DFT results

r2SCAN+D4 gives neutral interstitial H in AsBaO6Sb (P312) (27-atom supercell) a total spin magnetic moment of the cell of 1 μ_B and a largest local magnetic moment (spin contribution) of 0.199 μ_B.

vdW-DF2 predicts that N on the O site (next to 1 Hf and 1 Zr) in Ba3Hf2O9Zr (P-3m1) (1/18 substitution) (remark: doubtful: it includes the strain energy of another functional's geometry) has a substitution energy of 5.22 eV.

DFT-PBEsol predicts that a N5Nb2TiZr2(110) slab (I4mm) (8.8 Å slab) has a DOS near E_F (about ±0.2 eV) of 0.372 states/eV per atom.

DFT-PBEsol predicts that I on the Se site in Cu2GeHgS2Se2 (C2) (1/8 substitution) has a substitution energy of 0.75 eV.